With PBEsol ΔSCF on r²SCAN+rVV10 geometries, we obtain for a surface Hf atom (bonded to 6 O, and to O of the adsorbate; 1.9 Å below the adsorbate-free surface's top heavy atom) beside the adsorbed product of the step O-Hf(C5H5)(NMe2)2* + O3 → O-Hf(C5H5)(NMe2)(NMeCH2-OOOH)* (earlier: HfCp(NMe2)3 binds at O-H and loses NMe2 as HNMe2) on HfO2(-111) (monoclinic, hydroxylated, 2.3 terminal OH nm⁻² + 2.3 bridging OH nm⁻²) (surface concentration Γ = 0.76 nm⁻²) (remark: its lab check passed, but had no case like this; the product may have lower forms; less sure for a transition metal in a compound) a Hf 4f7/2 binding energy shift relative to the substrate peak of 0.08 eV.